DFT results

r²SCAN run on Os2IrSi4 (space group I4_1/a, No. 88) finished: magnetic moment = 0.00 Bohr magnetons per atom